α-cristobalite SiO2(101) with 4.9 single Si-OH groups per nm², reaction Al-O-H* + Hf(NMe2)4 → Al-O-Hf(NMe2)3* + HNMe2 (next cycle's ligand exchange; following O-H* + AlMe3 → O-AlMe2* + CH4 and then O-AlMe2* + H2O → O-AlMe(OH)* + CH4 and then O-AlMe(OH)* + H2O → O-Al(OH)2* + CH4; the grafted Al is bonded to one O and one OH of the surface), surface supercell of 1.63 nm² by HSE06-D3(BJ)//r2SCAN+rVV10 (remark: not checked against measurements) → adsorption energy before reaction (negative if bound) -2.13 eV, reaction energy (from the separated reactants to the separated products, at the best site found) -1.81 eV
B-tantalum(V) oxide, niobium-on-tantalum substitution, growth conditions chosen to minimise the dopant's formation energy, chemical potentials of -1.08 eV (Nb) and -1.69 eV (Ta) referenced to the elements by r2SCAN with HSE06 band edges (remark: not checked against measurements) → formation energy with Fermi level at valence band top (charge 0) 0.11 eV, formation energy with Fermi level at valence band top (charge -1) 4.40 eV, formation energy with Fermi level in mid gap 0.11 eV
the gas-phase ion-pair formation e⁻ + RhF(OH) → RhF⁺ + OH⁻ + e⁻ by CCSD(T)//ωB97X-D3(BJ) (remark: not checked against measurements) → thermochemical threshold energy at 0 K 10.83 eV
p(2×2)-O/Ir(111) (0.25 ML, fcc hollow), C atom (in C5H5Ru; bonded to H, 2 C and Ru; one of 5 alike) of the adsorbed product of the step RuCp2 → Ru(C5H5)* + C5H5*, adsorbate coverage of 0.98 per nm² by r2SCAN ΔSCF on r2SCAN+rVV10 geometries (remark: not checked against measurements; the product may have lower forms) → core-level C 1s binding-energy shift (relative to C bonded to H, 2 C and Ru in gaseous RuCp2, after adding the adsorbate-free surface's work function) 0.03 eV, initial-state part of the C 1s shift (relative to C bonded to H, 2 C and Ru in gaseous RuCp2, after adding the adsorbate-free surface's work function) 2.22 eV, final-state (screening) part of the C 1s shift (relative to C bonded to H, 2 C and Ru in gaseous RuCp2, after adding the adsorbate-free surface's work function) -2.19 eV
aqueous Si-O scission with F⁻ as the etching species (Si(OH)3-OSiH3 cluster for SiO2), 6 additional explicit H₂O, etchant at 1 mol L⁻¹, associative reaction path by r2SCAN-D4/SMD//B3LYP-D4 (remark: this method missed its lab check; the change with temperature is unreliable) → log10 of the Eyring rate per bond in s⁻¹ (80 °C, 1 mol/L of etchant) 3.8
ThCr2Si2-type ScCo2Si2, Fuchs–Sondheimer p = 0, no grain-boundary scattering, averaged over orientations by r2SCAN + a Boltzmann size-effect model (remark: not checked against measurements; its bulk resistivity comes from a calculation that missed its lab check) → thin-film resistivity at 295 K (5 nm thick) 30.6 μΩ cm, thin-film resistivity at 295 K (10 nm thick) 23.2 μΩ cm, thin-film resistivity at 295 K (20 nm thick) 19.2 μΩ cm, thin-film resistivity at 295 K (50 nm thick) 16.8 μΩ cm
CHCNCH* on Al/Co-terminated CoAl(110) by optB88-vdW//rev-vdW-DF2 (remark: the same calculation in rev-vdW-DF2 missed its lab check) → formation energy (against CH4(g), NH3(g) and H2(g)) 4.11 eV
aqueous-phase hydrolysis of the Si-O linkage by H3O⁺ in the Si(OH)3-OSi(OH)3 cluster representing SiO2, 2 additional explicit H₂O, etchant at 1 mol L⁻¹, associative reaction path by PBE0-D3(BJ)/SMD//B3LYP-D4 (remark: this method missed its lab check; the change with temperature is unreliable; probably too high, as the hydronium must stay beside the bond) → log10 of the Eyring rate per bond in s⁻¹ (80 °C, 1 mol/L of etchant) -1.2, log10 of the Eyring rate per bond in s⁻¹ (160 °C, 1 mol/L of etchant) -0.3
wurtzite ZnO (space group P63mc), As on Zn's site, charge +3, no free-carrier scattering, 1e20 defects/cm³ by HSE06 (partly with r2SCAN force constants) + T-matrix and Boltzmann transport (remark: the same calculation in r2SCAN missed its lab check on dopants that give free carriers; the longest shear waves are probably too slow) → mean phonon-defect scattering rate from the mass change alone (0.5 THz) 0.00023 ns⁻¹, mean phonon-defect scattering rate from the mass change alone (1 THz) 0.0036 ns⁻¹
cyclo[C(CH2CH3)(SiH3)CHCHCHCH] adsorbed on Ni/Si-terminated NiSi(111) by r2SCAN+rVV10//rev-vdW-DF2 (remark: the same calculation in rev-vdW-DF2 missed its lab check on binding energies; some starts fell apart, so it may be short-lived) → harmonic free energy of adsorption at 10 Pa (200 °C) -0.56 eV, harmonic free energy of adsorption at 10 Pa (300 °C) -0.24 eV, harmonic free energy of adsorption at 10 Pa (400 °C) 0.07 eV
polar orthorhombic (Pca21) Hf0.5Zr0.5O2, (111) film, in-plane biaxial strain +3%, a single quasi-random Hf16Zr16O64 configuration, best (lowest) unconstrained path found for reversing P in 32 f.u. by r2SCAN+rVV10 → volume per cation site (at the transition state) 34.44 Å³, calculated band gap (at the transition state) 4.64 eV
otherwise clean Ge(001)-2×1, reaction SiH2* → SiH* + H* (decomposition of an adsorbed fragment; the group's H moves to a surface Ge atom that is bonded to its site) bridging neighbouring atoms of two dimers in one row (Ge and Ge), 2.56 nm² cell by r2SCAN+rVV10 (remark: this method missed its lab check on barriers) → activation barrier 1.12 eV, reverse barrier 0.74 eV